Calculations on tetragonal SnCd₄Se₅ [I4̄] (under biaxial strain of +3% in the (001) plane) with PBEsol yield a lowest zone-centre optic mode frequency (negative when imaginary) of 36.43 cm-1, a mean electronic dielectric constant ε∞ of 8.398 and a long-wavelength refractive index n∞ averaged over polarisation directions of 2.898.
With PET-MAD-S 1.6 (machine-learned potential), we obtain for trigonal AlB₂P₂Sb [P3m1] a lowest zone-centre optic mode frequency (negative when imaginary) of 97.59 cm-1, a lattice thermal conductivity at 300 K, averaged over x, y and z of 58.35 W/mK, a κL perpendicular to c at 300 K of 66.47 W/mK, a κL,c(300 K) of 42.09 W/mK and an orientation-averaged phonon thermal conductivity at 300 K for isotopically pure material of 60.71 W/mK.